crystal	symmetry	theory	formation energy [eV/atom]
Co1 Ge1 La1	I4_1md, no. 109	GGA-PBEsol	-0.56